3-layer stack of GaSe in AbbA BaaB AbbA stacking, site order: bottom to top, uppercase = anion by rev-vdW-DF2 (remark: not checked against measurements) → lattice constant (fixed at the lone layer's) 3.783 Å, interlayer binding energy (per interface) 15.47 meV/Å², electrostatic potential step (vacuum above minus below) 0.0 mV, out-of-plane 2D polarization (positive upward) 0.000 pC/m
5-layer MoS₂ with AbA CaC AbA CaC AbA stacking, site order: bottom to top, uppercase = anion by optB86b-vdW (remark: not checked against measurements) → lattice constant (fixed at the lone layer's) 3.161 Å, interlayer binding energy (per interface) 25.22 meV/Å², electrostatic potential step (vacuum above minus below) 0.0 mV, out-of-plane 2D polarization (positive upward) 0.000 pC/m
5-layer stack of BN in Ab Ca Bc Ab Ba stacking, site order: bottom to top, uppercase = anion by optB86b-vdW (remark: not checked against measurements) → lattice constant (fixed at the lone layer's) 2.510 Å, interlayer binding energy (per interface) 25.49 meV/Å², electrostatic potential step (vacuum above minus below) -435.1 mV, out-of-plane 2D polarization (positive upward) -3.852 pC/m
5-layer stack of WS2 in AbA CaC BcB CbC BaB stacking, site order: bottom to top, uppercase = anion by DFT (LDA) (remark: not checked against measurements) → lattice constant (fixed at the lone layer's) 3.131 Å, electrostatic potential step (vacuum above minus below) 78.6 mV, out-of-plane 2D polarization (positive upward) 0.696 pC/m
4-monolayer-thick WSe₂ film stacked AbA/BcB/CbC/BaB from bottom to top, site order: bottom to top, uppercase = anion by optB86b-vdW (remark: not checked against measurements) → lattice constant (fixed at the lone layer's) 3.297 Å, interlayer binding energy (per interface) 25.00 meV/Å², electrostatic potential step (vacuum above minus below) -101.1 mV, out-of-plane 2D polarization (positive upward) -0.895 pC/m
4-layer MoSe₂ vdW stack with AbA/BcB/CaC/AcA interlayer registry, site order: bottom to top, uppercase = anion by rev-vdW-DF2 (remark: not checked against measurements) → lattice constant (fixed at the lone layer's) 3.294 Å, interlayer binding energy (per interface) 22.74 meV/Å², electrostatic potential step (vacuum above minus below) -110.2 mV, out-of-plane 2D polarization (positive upward) -0.976 pC/m
anti-aligned PtS₂-on-HfS₂ bilayer under in-plane interlayer translation from the AbC AcB to the AbC BaC registry, anion positions in capital letters, lowest plane first, strained to remove the lattice mismatch by DFT (LDA) (remark: not checked against measurements) → lattice constant 3.540 Å, change in the electrostatic potential step (vacuum above minus below) -191.0 mV, switchable 2D polarization (half the magnitude of the change in the vertical dipole per area) 0.845 pC/m, sliding barrier (out of AbC AcB stacking) 23.98 meV per unit cell, sliding barrier per area (out of AbC AcB stacking) 2.209 meV/Å², sliding barrier (out of AbC BaC stacking) 8.22 meV per unit cell
AbA-BcB-CaC-stacked MoS₂/WS₂/MoS₂ heterotrilayer (bottom layer first), anion positions in capital letters, lowest plane first, strained to remove the lattice mismatch by optB86b-vdW (remark: not checked against measurements) → lattice constant 3.164 Å, interlayer binding energy (per interface) 25.02 meV/Å², electrostatic potential step (vacuum above minus below) -115.7 mV, out-of-plane 2D polarization (positive upward) -1.024 pC/m
MoSe₂/WSe₂/MoSe₂ trilayer with AbA CaC AbA stacking, anion positions in capital letters, lowest plane first, strained to remove the lattice mismatch by r2SCAN+rVV10 (remark: not checked against measurements) → lattice constant 3.303 Å, biaxial strain of the MoSe2 layer 0.01 %, biaxial strain of the WSe2 layer -0.02 %, interlayer binding energy (per interface) 21.58 meV/Å², electrostatic potential step (vacuum above minus below) 0.0 mV, out-of-plane 2D polarization (positive upward) 0.000 pC/m
parallel-stacked bilayer H-MoTe₂ sliding from AbA BcB to AbA CaC, site order: bottom to top, uppercase = anion by DFT (LDA) (remark: not checked against measurements) → lattice constant (fixed at the lone layer's) 3.465 Å, change in the electrostatic potential step (vacuum above minus below) 139.0 mV, switchable 2D polarization (half the magnitude of the change in the vertical dipole per area) 0.615 pC/m, sliding barrier 26.40 meV per unit cell, sliding barrier per area 2.540 meV/Å², peak interlayer shear stress 652 MPa
180°-twisted (antiparallel) PtSe₂ bilayer whose stacking slides from AbC AcB to AbC BaC, 8 GPa out-of-plane compression, bottom-to-top site notation, anions capitalized by optB86b-vdW (remark: not checked against measurements) → lattice constant (fixed at the lone layer's) 3.710 Å, change in the electrostatic potential step (vacuum above minus below) -279.5 mV, switchable 2D polarization (half the magnitude of the change in the vertical dipole per area) 1.237 pC/m, 2D elastic constant C11 of one layer 72.1 N/m, 2D elastic constant C12 of one layer 20.2 N/m
4-layer stack of InSe in AbbA BccB AbbA BaaB stacking, site order: bottom to top, uppercase = anion by r2SCAN+rVV10 → lattice constant (fixed at the lone layer's) 4.005 Å
bilayer of GaSe-type Ga2SSe (Se-Ga-Ga-S from the bottom) on H-MoTe2 sliding from AbA BccB to AbA CaaC stacking, anion positions in capital letters, lowest plane first, strained to remove the lattice mismatch by r2SCAN+rVV10 (remark: not checked against measurements) → lattice constant 3.600 Å, biaxial strain of the H-MoTe2 layer 1.8 %, biaxial strain of the GaSe-type Ga2SSe (Se-Ga-Ga-S from the bottom) layer -1.76 %, magnitude of the electrostatic potential step across a lone GaSe-type Ga2SSe layer on this lattice 0.215 V, change in the electrostatic potential step (vacuum above minus below) 57.3 mV, switchable 2D polarization (half the magnitude of the change in the vertical dipole per area) 0.254 pC/m
a bilayer of α-In2Se3-type Ga2Se3 (fourfold side down) sliding from AbBcA BaAcB to AbBcA CbBaC stacking, sites lettered from the bottom, anions in capitals by r2SCAN+rVV10 → lattice constant (fixed at the lone layer's) 3.776 Å
a bilayer of α-In2Se3 (fourfold side up) on α-In2Se3 (fourfold side down) sliding from AbBcA BaCcB to AbBcA CbAaC stacking, at -1% biaxial strain, sites lettered from the bottom, anions in capitals by optB86b-vdW (remark: not checked against measurements; a layer's own planes slip at some shifts, so it may keep its form only by symmetry) → lattice constant (fixed at the lone layer's with this strain) 4.007 Å, change in the electrostatic potential step (vacuum above minus below) -58.7 mV, switchable 2D polarization (half the magnitude of the change in the vertical dipole per area) 0.260 pC/m
bilayer of MoSSe (Se-Mo-S from the bottom) on MoSe2 sliding from AbA BaB to AbA CbC stacking, anion positions in capital letters, lowest plane first, strained to remove the lattice mismatch by optB86b-vdW (remark: not checked against measurements) → lattice constant 3.257 Å, change in the electrostatic potential step (vacuum above minus below) 8.3 mV, switchable 2D polarization (half the magnitude of the change in the vertical dipole per area) 0.037 pC/m
bilayer of GaSe-type In2SSe (Se-In-In-S from the bottom) on InSe sliding from AbbA BccB to AbbA CaaC stacking, anion positions in capital letters, lowest plane first, strained to remove the lattice mismatch by optB86b-vdW (remark: not checked against measurements) → lattice constant 3.982 Å, change in the electrostatic potential step (vacuum above minus below) 27.5 mV, switchable 2D polarization (half the magnitude of the change in the vertical dipole per area) 0.122 pC/m
an antiparallel bilayer of PtS2 sliding from AbC AcB to AbC BaC stacking, under a vertical pressure of 2 GPa, sites lettered from the bottom, anions in capitals by DFT (LDA) (remark: not checked against measurements) → lattice constant (fixed at the lone layer's) 3.519 Å, change in the electrostatic potential step (vacuum above minus below) -334.0 mV, switchable 2D polarization (half the magnitude of the change in the vertical dipole per area) 1.479 pC/m, sliding barrier 47.37 meV per unit cell, sliding barrier per area 4.419 meV/Å², peak interlayer shear stress 1094 MPa
180°-twisted (antiparallel) ZrSe₂ bilayer whose stacking slides from AbC AcB to AbC BaC, ε_biaxial = -4%, registry given bottom first, anions in caps by DFT (LDA) (remark: not checked against measurements) → lattice constant (fixed at the lone layer's with this strain) 3.561 Å, 2D elastic constant C11 of one layer 50.3 N/m, 2D elastic constant C12 of one layer 7.7 N/m
3-layer stack of MoSi2N4 in AbBcBbA CaAbAaC AbBcBbA stacking, site order: bottom to top, uppercase = anion by rev-vdW-DF2 (remark: not checked against measurements) → lattice constant (fixed at the lone layer's) 2.903 Å, interlayer binding energy (per interface) 22.91 meV/Å², electrostatic potential step (vacuum above minus below) 0.0 mV, out-of-plane 2D polarization (positive upward) 0.000 pC/m